crystal	system	theory	remark	result
neutral Si–N hydrolysis of Si(NH$_{2}$)$_{3}$-NHSiH$_{3}$ (Si3N4 cluster model) in water	pure water, 3 explicit water molecules added, via the associative pathway	LC-ωPBE-D3(BJ)/SMD//B3LYP-D4	this method missed its lab check	Gibbs free energy change at 25 °C on going from the separated reactants to transition state 4 (breaking of the Si-N bond) 20.7 kJ/mol; Gibbs free energy of the product complex relative to the separated reactants at 25 °C -43.3 kJ/mol
the aqueous cleavage of the Ge-Ge bond of GeH(OH)2-GeH3 (a cluster model of germanium) by F⁻	3 further explicit waters, etchant at 1 mol/L, associative path	r2SCAN-D4/SMD//B3LYP-D4	this method missed its lab check	relative Gibbs energy of TS4 (hydrogen transfer, 25 °C, separated reactants taken as zero) 96.3 kJ/mol; Gibbs free energy of the product complex relative to the separated reactants at 25 °C 21.6 kJ/mol
the aqueous cleavage of the Si-N bond of Si(NH2)F2-NHSiH3 (a cluster model of silicon nitride) by water (helped by H3PO4)	3 further explicit waters, etchant at 1 mol/L, associative path	PBE0-D3(BJ)/SMD//B3LYP-D4	this method missed its lab check; in ωB97M-V/SMD it lies below a neighboring minimum, so is no barrier from that side	relative Gibbs energy of TS4 (hydrogen transfer, 25 °C, separated reactants taken as zero) -57.2 kJ/mol; Gibbs energy of the seventh transition state relative to the separated reactants (H transfer, 25 °C) -53.3 kJ/mol
water attack facilitated by H$_{2}$SO$_{4}$(aq) on the SiN_x model cluster Si(NHSiH$_{3}$)$_{3}$-NH$_{2}$ with rupture of the Si–N bond	3 more waters included explicitly, 1 mol dm⁻³ etchant with its components already associated, proceeds associatively	PBE0-D3(BJ)/SMD//B3LYP-D4	this method missed its lab check	Gibbs free energy change at 25 °C on going from the separated reactants to transition state 4 (breaking of the Si-N bond) -8.5 kJ/mol; Gibbs free energy of the product complex relative to the separated reactants at 25 °C -85.3 kJ/mol
aqueous cleavage of the Hf-O bond of Hf(OH)3-OTi(OH)3 (a cluster model of doped or mixed HfO2) by HF2⁻	3 additional explicit H₂O, etchant at 1 mol L⁻¹, path starting with binding of the new group at the metal center	PBE0-D3(BJ)/SMD//B3LYP-D4	this method missed its lab check; includes the metal's uptake of water; the metal may hold too few waters; forms with a further bridge, which can be much lower, were left out	Gibbs free energy change at 25 °C on going from the separated reactants to transition state 4 (breaking of the Hf-O bond) -44.1 kJ/mol; Gibbs free energy of the product complex relative to the separated reactants at 25 °C -74.8 kJ/mol
the aqueous cleavage of the Nb-O bond of NbO(OH)2-ONbO(OH)2 (a cluster model of Nb2O5) by HF2⁻	3 further explicit waters, etchant at 1 mol/L, a path on which the metal first binds the new group	PBE0-D3(BJ)/SMD//B3LYP-D4	this method missed its lab check; includes the metal's uptake of water; the metal may hold too few waters; forms with a further bridge, which can be much lower, were left out	Gibbs free energy change at 25 °C on going from the separated reactants to transition state 4 (breaking of the Nb-O bond) -30.0 kJ/mol; Gibbs free energy of the product complex relative to the separated reactants at 25 °C -34.9 kJ/mol
aqueous-phase acidic hydrolysis of the silicon–nitrogen bond by H$_{3}$O⁺ in silicon nitride modeled as the Si(NH$_{2}$)F$_{2}$-NHSiH$_{3}$ cluster	with 3 extra explicit water molecules and 1 M etchant, via an associative route	ωB97M-V/C-PCM//B3LYP-D4	this method missed its lab check	G$_{rel}$ (TS4, Si-O formation, 25 °C, zero at separated reactants) -24.4 kJ/mol; G$_{rel}$ of the 4th intermediate (adduct, 25 °C, separated reactants as reference) -48.9 kJ/mol; Gibbs energy of the fifth transition state relative to the separated reactants (Si-N breaks and H transfer, 25 °C) -3.1 kJ/mol; Gibbs free energy of the product complex relative to the separated reactants at 25 °C -82.9 kJ/mol
cleavage of the Si–Sn bond by aqueous HF$_{2}$⁻ in the SiF$_{3}$-SnH$_{3}$ cluster model of SiGeSn	with 3 extra explicit water molecules and 1 M etchant, via an associative route	PBE0-D3(BJ)/SMD//B3LYP-D4	this method missed its lab check	relative Gibbs energy of TS4 (hydrogen transfer, 25 °C, separated reactants taken as zero) -17.6 kJ/mol; Gibbs free energy of the product complex relative to the separated reactants at 25 °C -109.0 kJ/mol
breaking of the Ge-Si bond in a cluster model of SiGe, Ge(SiH$_{3}$)F$_{2}$-SiH$_{3}$, on reaction with F⁻ in the aqueous phase	with 3 extra explicit water molecules and 1 M etchant, via an associative route	PBE0-D3(BJ)/SMD//B3LYP-D4	this method missed its lab check; in ωB97M-V/SMD it lies below a neighboring minimum, so is no barrier from that side	relative Gibbs energy of TS4 (hydrogen transfer, 25 °C, separated reactants taken as zero) 126.5 kJ/mol
the aqueous cleavage of the Si-N bond of Si(NH2)3-N(SiH3)2 (a cluster model of silicon nitride) by HF with H3PO4	3 further explicit waters, etchant at 1 mol/L, its parts already together, associative path	LC-ωPBE-D3(BJ)/SMD//B3LYP-D4	this method missed its lab check	relative Gibbs energy of TS4 (hydrogen transfer, 25 °C, separated reactants taken as zero) -91.8 kJ/mol; G$_{rel}$ of the 4th intermediate (adduct, 25 °C, separated reactants as reference) -95.3 kJ/mol; Gibbs energy at 25 °C of the fifth transition state, in which the silicon–nitrogen bond breaks, measured from the separate reactants -71.7 kJ/mol; Gibbs free energy of the product complex relative to the separated reactants at 25 °C -127.8 kJ/mol
cleavage of the Si-N bond in SiF$_{3}$-N(SiH$_{3}$)$_{2}$ (a Si3N4 model cluster) by aqueous F⁻	with 3 extra explicit water molecules and 1 M etchant, via an associative route	ωB97M-V/C-PCM//B3LYP-D4	this method missed its lab check	Gibbs free energy change at 25 °C on going from the separated reactants to transition state 4 (breaking of the Si-N bond) -39.3 kJ/mol; Gibbs free energy of the product complex relative to the separated reactants at 25 °C -63.9 kJ/mol
aqueous cleavage of the Si-N bond of Si(NH2)2(OH)-NHSiH3 (a cluster model of silicon nitride) by water (helped by NH4⁺)	with 3 extra explicit water molecules and 1 M etchant, via an associative route	ωB97M-V/C-PCM//B3LYP-D4	this method missed its lab check	Gibbs free energy change at 25 °C on going from the separated reactants to transition state 4 (breaking of the Si-N bond) 24.6 kJ/mol; Gibbs free energy of the product complex relative to the separated reactants at 25 °C -50.3 kJ/mol
cleavage of the Si–Ge bond by aqueous HF$_{2}$⁻ in the SiH(GeH$_{3}$)(OH)-GeH$_{3}$ cluster model of SiGe	with 3 extra explicit water molecules and 1 M etchant, via an associative route	ωB97M-V/C-PCM//B3LYP-D4	this method missed its lab check; in ωB97M-V/SMD it lies below a neighboring minimum, so is no barrier from that side	relative Gibbs energy of TS4 (hydrogen transfer, 25 °C, separated reactants taken as zero) 22.4 kJ/mol
aqueous-phase acidic hydrolysis of the silicon–nitrogen bond by H$_{3}$O⁺ in silicon nitride modeled as the Si(NH$_{2}$)$_{2}$F-NHSiH$_{3}$ cluster	with 3 extra explicit water molecules and 1 M etchant, via an associative route	DLPNO-CCSD(T)/CBS//B3LYP-D4 plus ωB97M-V/SMD solvation	this method missed its lab check	G$_{rel}$ (TS4, Si-O formation, 25 °C, zero at separated reactants) -40.4 kJ/mol; G$_{rel}$ of the 4th intermediate (adduct, 25 °C, separated reactants as reference) -49.8 kJ/mol; free energy ΔG of the fifth activated complex (3 hydrogen transfers) relative to the separate reactants at 25 °C -20.7 kJ/mol; Gibbs free energy at 25 °C of adduct intermediate Int5 referenced to the infinitely separated reactants -92.5 kJ/mol; G$_{rel}$ of the 6th TS (Si–N bond scission, T = 25 °C, zero at separated reactants) -68.3 kJ/mol; Gibbs free energy of the product complex relative to the separated reactants at 25 °C -101.2 kJ/mol
aqueous-phase Si–O bond scission by HF + H$_{3}$O⁺ in the SiO$_{2}$ model cluster SiF$_{3}$-OSi(OSiH$_{3}$)$_{3}$	3 more waters included explicitly, 1 mol dm⁻³ etchant with its components already associated, proceeds associatively	ωB97M-V/SMD//B3LYP-D4	this method missed its lab check	Gibbs free energy change at 25 °C on going from the separated reactants to transition state 4 (breaking of the Si-O bond) 43.4 kJ/mol; Gibbs free energy of the product complex relative to the separated reactants at 25 °C 32.7 kJ/mol
aqueous cleavage of the Hf-N bond of Hf(NH2)3-NHHf(NH2)3 (a cluster model of a nitrogen-rich nitride of Hf) by HF2⁻	3 additional explicit H₂O, etchant at 1 mol L⁻¹, path starting with binding of the new group at the metal center	LC-ωPBE-D3(BJ)/SMD//B3LYP-D4	this method missed its lab check; includes the metal's uptake of water; the metal may hold too few waters; forms with a further bridge, which can be much lower, were left out	Gibbs free energy change at 25 °C on going from the separated reactants to transition state 4 (breaking of the Hf-N bond) -388.3 kJ/mol; Gibbs free energy of the product complex relative to the separated reactants at 25 °C -434.6 kJ/mol
HF attack on a SiF$_{3}$-OSi(OSiH$_{3}$)$_{3}$ cluster representing SiO$_{2}$ with Si–O bond rupture in aqueous medium	with 3 extra explicit water molecules and 1 M etchant, via an associative route	ωB97M-V/SMD//B3LYP-D4	this method missed its lab check	ΔG(TS4) vs. separated reactants (Si-O breaks, H transfer, 25 °C) 23.0 kJ/mol; Gibbs free energy of the product complex relative to the separated reactants at 25 °C 3.6 kJ/mol
scission of the Si-N bond of SiF$_{3}$-NH$_{2}$ (a Si3N4 model cluster) by HF$_{2}$⁻ in aqueous solution	with 3 extra explicit water molecules and 1 M etchant, via an associative route	ωB97M-V/SMD//B3LYP-D4	this method missed its lab check	ΔG(TS4) vs. separated reactants (Si-N breaks, H transfer, 25 °C) -33.8 kJ/mol; Gibbs free energy of the product complex relative to the separated reactants at 25 °C -104.9 kJ/mol
HF attack on a Si(NH$_{2}$)$_{3}$-N(CH$_{3}$)SiH$_{3}$ cluster representing SiCN with Si–N bond rupture in aqueous medium	with 3 extra explicit water molecules and 1 M etchant, via an associative route	ωB97M-V/C-PCM//B3LYP-D4	this method missed its lab check	Gibbs free energy change at 25 °C on going from the separated reactants to transition state 4 (breaking of the Si-N bond) -1.4 kJ/mol; Gibbs free energy of the product complex relative to the separated reactants at 25 °C -74.8 kJ/mol
the aqueous cleavage of the Si-F bond of SiF3-F by NH3	3 further explicit waters, etchant at 1 mol/L, associative path	ωB97M-V/C-PCM//B3LYP-D4	this method missed its lab check	Gibbs energy of the fourth transition state relative to the separated reactants (Si-F breaks and 3 H transfers, 25 °C) 16.9 kJ/mol; Gibbs free energy of the product complex relative to the separated reactants at 25 °C -7.2 kJ/mol
acid hydrolysis of the Si–N bond of Si(NH$_{2}$)$_{2}$-NH in the Si(NH$_{2}$)$_{2}$NH(SiH$_{2}$NH)$_{2}$ ring (silicon nitride cluster model) with H$_{3}$O⁺ in aqueous solution	with 3 extra explicit water molecules and 1 M etchant, via an associative route	ωB97M-V/C-PCM//B3LYP-D4	this method missed its lab check; in ωB97M-V/SMD it lies below a neighboring minimum, so is no barrier from that side	relative Gibbs energy of TS4 (hydrogen transfer, 25 °C, separated reactants taken as zero) 8.1 kJ/mol; Gibbs energy change from the isolated reactants to the fifth transition state (H transfer) at 25 °C 4.8 kJ/mol
joint attack of HF and H$_{3}$O⁺ on Si(OH)$_{3}$-OGa(OH)$_{2}$(H$_{2}$O) (a cluster representing gallium silicate) that breaks the Si–O bond in water	3 more waters included explicitly, 1 mol dm⁻³ etchant with its components already associated, proceeds associatively	ωB97M-V/SMD//B3LYP-D4	this method missed its lab check; in ωB97M-V/SMD it lies below a neighboring minimum, so is no barrier from that side; includes the metal's uptake of water; the metal may hold too few waters; forms with a further bridge, which can be much lower, were left out	relative Gibbs energy of TS4 (hydrogen transfer, 25 °C, separated reactants taken as zero) -1.9 kJ/mol
Si–Si bond oxidation in Si(SiH$_{3}$)$_{2}$F-SiH$_{3}$ (Si cluster model) by aqueous HO$_{2}$⁻	multistep oxidation in 1 M etchant with 3 extra explicit solvent waters	r2SCAN-D4/SMD//B3LYP-D4	this method missed its lab check	Gibbs energy of the fourth transition state relative to the separated reactants (Si-O forms, Si-Si breaks, O-O breaks and H transfer, 25 °C) -33.7 kJ/mol; Gibbs free energy of the product complex relative to the separated reactants at 25 °C -522.1 kJ/mol
acid hydrolysis of the Si–C bond in Si(OH)$_{3}$-CH$_{2}$SiH$_{3}$ (a cluster model of SiC or SiCO) by H$_{3}$O⁺ in aqueous solution	dissociative route in 1 M etchant with 3 extra explicit solvent waters	r2SCAN-D4/SMD//B3LYP-D4	this method missed its lab check; no saddle was found, so a constrained structure stands in for it; probably too high, as the hydronium must stay beside the bond	G$_{rel}$ (TS4, Si-O formation, 25 °C, zero at separated reactants) 113.5 kJ/mol